Formula; Symmetry; Case; Method; Surface energy γ [J/m²]
cubic TlMgF₃ (thallium magnesium fluoride); #221; (210) slab; r²SCAN; 0.58